- hexagonal SnTi$_{2}$(11$\bar{2}$0) surface (P6$_{3}$/mmc), t$_{film}$ = 7.0 Å: LDA WF 4.5 eV
- HfTi3N2 (Amm2), (010) surface, 10.4 Å film: PBEsol WF 3.6 eV